Computed values

We ran MACE-MPA-0+D3(BJ) (machine-learned potential) on Na4 S2 Se6 Sn1 Ti1 Zn2 (space group #8) and found that its cell volume per atom is 24.1 Å^3/atom.

We ran PET-OMat-S (machine-learned potential) on Ag1 Pd1 Sr2 (space group #11) (remark: without LO-TO splitting) and found that its highest optical phonon frequency at Γ is 130 cm-1.

When a neutral cobalt-on-silver antisite in Ag1 Co1 Mo6 (space group #200) (32-atom simulation cell) is calculated with PBEsol, the DOS within ~0.4 eV of E_F is 1.071 states/eV per atom, the spin polarization P close to the Fermi level is -13.30 % and the maximum atom-resolved spin moment is 0.939 μB.

When a bismuth atom occupying a zirconium lattice site (next to 3 C and 3 N) in C3 Hf5 N4 Zr2 (space group #8) (on 1 of 6 sublattice sites) is calculated with optPBE-vdW, the DOS within ~0.4 eV of E_F is 0.233 states/eV per atom.

When Ge2 In1 Pd7 (space group #139) is calculated with r2SCAN, the DOS within ~0.2 eV of E_F is 0.288 states/eV per atom.

When the (001) surface of GaAlP2 (space group P2/m) (19.4 Å film) is calculated with r²SCAN+D3(BJ)-ATM, the ionization energy is 4.91 eV.

When the (100) face of Cs3 F1 H2 (space group #139) (film thickness 6.5 Å) is calculated with PBEsol, the ionization energy is 2.66 eV.

We ran r²SCAN0 on F6 Hf1 Rb2 (space group #164) and found that its calculated widest gap in the density of states around E_F is 10.86 eV and its calculated occupied-unoccupied gap is 10.86 eV.

When a germanium atom occupying an aluminum lattice site in Al2 In1 N6 Sc3 (space group #47) (on 1 of 8 sublattice sites) is calculated with r²SCAN+D3(BJ)-ATM, the calculated widest gap in the density of states around E_F is 0.892 eV and the calculated occupied-unoccupied gap is 0.000 eV.

When H4 Hf4 I4 Se1 Te3 (space group #160) is calculated with r²SCAN+D3(BJ)+SOC (remark: doubtful: it includes the strain energy of another functional's geometry), the mixing enthalpy with respect to R3m HfTeHI and R3m HfSeHI is 1.828 meV atom⁻¹.

We ran HSE06 on a nickel atom occupying a platinum lattice site (site 4 of 4) in La7 Pt4 Ru1 (space group #8) (on 1 of 12 sublattice sites) (remark: doubtful: it includes the strain energy of another functional's geometry) and found that its substitution energy E_sub is 2.07 eV.

When P substituting for S in La3Bi2S (space group P-3m1) (1 in 4) is calculated with HSE06, the substitution energy E_sub is 0.82 eV.

We ran PBEsol on a neutral sulfur-site vacancy in Cr2 Ni1 S4 (space group #227) (28-atom simulation cell) (remark: doubtful) and found that its mean radial displacement of the defect's first coordination shell (positive outward) is 0.231 angstrom and its max. displacement of host atoms is 0.325 angstrom.

We ran BEEF-vdW on Te substituting for P (9-fold site) in Pd2P (space group Cmc21) (8.33% Te) and found that its DOS within ~0.4 eV of E_F is 0.347 states/eV per atom.

When Hf1 S1 Se3 Te2 Zr2 (space group #8) is calculated with v2-sregTM, the DOS within ~0.4 eV of E_F is 0.150 states/eV per atom.

We ran HSE06 on a gallium atom occupying a zinc lattice site (site 2 of 2) in Cd1 Hg1 Se4 Zn2 (space group #1) (on 1 of 8 sublattice sites) (remark: doubtful: it includes the strain energy of another functional's geometry) and found that its substitution energy E_sub is 1.36 eV.

When a neutral Sb-on-P antisite (site 2 of 2) in Ga7P2As2Sb3 (space group Cm) (28-atom cell, from the pure elements) is calculated with PBEsol+D3(BJ) (remark: doubtful: it includes the strain energy of another functional's geometry), the defect formation enthalpy ΔH_f is 0.36 eV.

When TiTaRu2 (space group Cmmm) is calculated with r²SCAN-L, the DOS within ~0.4 eV of E_F is 1.029 states/eV per atom.

We ran optPBE-vdW on Cd3 Hg3 S4 Te2 (space group #156) and found that its calculated occupied-unoccupied gap is 0.000 eV.

We ran HISS on the (001) face of Hf2 N4 Sc3 (space group #12) (film thickness 13.4 Å) and found that its calculated VBM–CBM gap is 0.00 eV.

When Co2 Cu6 Ni2 Pd1 Pt5 (space group #1) is calculated with PBEsol, the magnetic moment per atom is 0.30 μ_B/atom.

When the (100) face of Cl6 Hg1 Mn1 Rb2 (space group #225) (film thickness 14.4 Å) is calculated with LDA (remark: not the ground state), the ionization energy is 5.52 eV.

When a neutral silicon-on-germanium antisite (3-fold site) in Ge2 Pd3 Pt3 Si1 (space group #143) (27-atom simulation cell) is calculated with optB88-vdW, the DOS within ~0.4 eV of E_F is 0.204 states/eV per atom.

We ran r2SCAN on a neutral strontium-site vacancy in Al3 Mg1 Sr1 (space group #119) (45-atom simulation cell) and found that its mean radial displacement of the defect's first coordination shell (positive outward) is -0.023 angstrom and its max. displacement of host atoms is 0.043 angstrom.